{"formula": "perovskite sodium metaantimonate", "measured": "NaSbO3 (brizziite, R-3): density = 4.82 g/cm³ (specific gravity)", "xc": "r2SCAN", "D_calc [g cm⁻³]": 5.67, "signed distance to the hull of all other phases (positive above) [meV/atom]": 49, "atomisation energy per atom [eV/atom]": 4.17}